At the r²SCAN level, GaAl2N3 in I-4m2 (under uniaxial strain of -3% in the [001] direction) shows a volume per atom of 11 Å³/atom. According to CHGNet 0.3.0 (machine-learned potential), CsKH2I4 in I422 has a volume per atom of 40 Å³/atom. At the GGA-PBEsol level, Y2LuAlO6 in R-3 shows a frequency of the lowest Γ-point optical mode (negative values denote imaginary frequencies) of 136.6 1/cm, an average ε_∞ of 4.326, a mean κ_lat (T = 300 K) of 5.755 W/m·K, a lattice thermal conductivity perpendicular to the c axis at 300 K of 6.226 W/m·K, a κ_L,c(300 K) of 4.814 W/m·K and an average lattice thermal conductivity of the isotopically pure crystal at 300 K of 5.756 W/m·K. According to GGA-PBEsol, Ir7Ru in P-6m2 has a polycrystalline longitudinal sound velocity of 5.310 km s⁻¹, a speed of sound (shear waves, polycrystal) of 2.771 km s⁻¹ and a Debye temperature from elastic wave velocities of 382.6 K. At the GGA-PBEsol level, ZrS2 in Fd-3m shows a volume per atom of 23 Å³/atom. At the r²SCAN level, wolframite-type NiMoO4 (under biaxial strain of +2% in the (010) plane) (remark: not the ground state) shows a volume per atom of 11 Å³/atom. According to vdW-DF-C09, NaBaAs in F-43m has a frequency of the lowest Γ-point optical mode (negative values denote imaginary frequencies) of 139.3 1/cm. At the TASK level, BaPbF6 in R-3m (on the lattice of BaMoF6) shows a computed direct gap E_g,dir of 4.798 eV. At the GGA-PBEsol level, VInO2 in R-3m (remark: without LO-TO splitting) shows a top zone-centre optical mode of 497 1/cm. At the HSE level, eta-Mn3N2 in I4/mmm (-2.4% [001] uniaxial strain, lateral dimensions fixed) shows a computed bandgap energy of 0.0 eV. According to GGA-PBEsol, TaS in I41md has a frequency of the lowest Γ-point optical mode (negative values denote imaginary frequencies) of 120.7 1/cm, a ρ_ab (phonon-limited, 300 K) of 27.76 uOhm cm, a c-axis electron-phonon resistivity at 300 K of 60.26 uOhm cm, a λ of 0.845 and a 300 K electron mean free path of 3.316 nm. According to rMS-RPBEl, TiV5W2 in I4/mmm has an electronic DOS in a window of about ±0.2 eV centered on the Fermi energy of 1.498 states/eV per atom. At the GGA-PBEsol level, wolframite-type ScNbO4 in P2/c (under biaxial strain of +2% in the (001) plane) shows a frequency of the lowest Γ-point optical mode (negative values denote imaginary frequencies) of 130.4 1/cm, an average ε_∞ of 5.439 and a n_∞ (orientational average) of 2.332. At the HISS level, Ti3HfC2N2 in Cmmm shows a computed bandgap energy of 0.0 eV. According to r2SCAN+SOC, TaCu3 in Pm-3m has an electronic DOS in a window of about ±0.2 eV centered on the Fermi energy of 1.320 states/eV per atom. According to r²SCAN, YScGe2O7 in C2 (remark: without LO-TO splitting) has a top zone-centre optical mode of 914 1/cm.